- hydroxylated rutile SnO₂(110) with 4.7 terminal OH and 4.7 bridging OH per nm², reaction O-H* + O-Sn(OH)3* → (O)2Sn(OH)2* + H2O (condensation; following O-H* + SnCl4 → O-SnCl3* + HCl and then O-SnCl3* + H2O → O-SnCl2(OH)* + HCl and then O-SnCl2(OH)* + H2O → O-SnCl(OH)2* + HCl and then O-SnCl(OH)2* + H2O → O-Sn(OH)3* + HCl; the grafted Sn is bonded to one O and one OH of the surface), surface cell area 1.29 nm²: r2SCAN+rVV10 (remark: sensitive to the slab's thickness) zero-point correction to the activation barrier -0.08 eV, ZPE(separated products) − ZPE(initial state) -0.11 eV
- (101) face of α-cristobalite SiO₂ carrying 4.9 Si-CH₃ per nm², etch step (*O)3Si(CH3) + HF(g) + NH3(g) → (*O)3SiF + CH4(g) + NH3(g) (HF replacing CH3, with NH3 as the proton's relay), 1.63 nm² supercell: r2SCAN+rVV10 zero-point energy correction to the barrier relative to the adsorbed reactant -0.05 eV, ZPE correction to the transition-state energy relative to the separated reactants 0.12 eV, ΔZPE for co-adsorption of both molecules prior to reaction 0.17 eV, ΔZPE of reaction (isolated reactants to isolated products) 0.04 eV
- Si(111):H, reaction GeCl2(g) + H* → GeHCl2* (insertion in a surface bond) at a surface Si atom, surface cell area 1.15 nm²: r2SCAN+rVV10 ZPE correction to the activation barrier, relative to the adsorbed state -0.02 eV, zero-point energy correction to the transition-state energy relative to the separated reactants -0.02 eV, ZPE contribution to the adsorption energy of the precursor state before reaction 0.00 eV, zero-point energy correction to the reaction energy from the separated reactants to the product 0.04 eV
- Ge(111) with every top Ge atom bearing a single H, etch step (*Ge)3Ge(CH3) + HF(g) → (*Ge)2GeF(CH3) + *GeH (HF breaking the Ge-Ge back bond), surface unit cell of 1.25 nm²: r2SCAN+rVV10 ZPE correction to the activation energy from the adsorbed state -0.10 eV, zero-point energy correction to the transition-state energy, relative to the separated reactants -0.05 eV, zero-point energy contribution to the adsorption energy prior to reaction 0.05 eV, zero-point energy correction to the reaction energy, from separated reactants to product 0.02 eV
- HfOF₂ in amorphous form, ligand transfer F* + SiCl2(CH3)2 → Cl* + SiFCl(CH3)2, which hands Cl to a top Hf atom (originally bonded to 6 F), surface unit cell of 1.39 nm²: r2SCAN+rVV10 (remark: one site of one small amorphous model) ZPE correction to the activation energy from the adsorbed state 0.00 eV, zero-point energy correction to the transition-state energy, relative to the separated reactants 0.03 eV, zero-point energy contribution to the adsorption energy prior to reaction 0.03 eV, ΔZPE of reaction (separated reactants → separated products) 0.00 eV
- otherwise uncovered (10-10) surface of GaN, reaction C2H5* + H* → C2H6(g) (recombinative desorption) at two top atoms that face each other across a trough (Ga-C2H5 and N-H), surface cell area 1.32 nm²: r2SCAN+rVV10 zero-point correction to the activation barrier, from the start of the path -0.14 eV, ZPE(separated products) − ZPE(initial state) -0.04 eV
- hydroxylated bixbyite Y2O3(111), with 3.1 bridging OH per nm², etch step *Y + *OH + HCl(g) + H2O(g) → *Y-Cl + H2O(g) + H2O(g) (HCl turning OH into H2O, with H2O as the proton's relay), surface unit cell of 1.94 nm²: r2SCAN+rVV10 ZPE correction to the activation energy from the adsorbed state -0.09 eV, zero-point energy correction to the transition-state energy, relative to the separated reactants 0.07 eV, ΔZPE for co-adsorbing both reactant molecules prior to reaction 0.16 eV, ΔZPE of reaction (separated reactants → separated products) 0.08 eV
- bare Ni(111), reaction MoCl5 → MoCl4* + Cl* (dissociative adsorption), 0.83 nm² cell: r2SCAN+rVV10 ZPE correction to the activation barrier, relative to the adsorbed state -0.01 eV, zero-point energy correction to the transition-state energy relative to the separated reactants 0.00 eV, ZPE contribution to the adsorption energy of the precursor state before reaction 0.00 eV, zero-point energy correction to the reaction energy from the separated reactants to the product 0.00 eV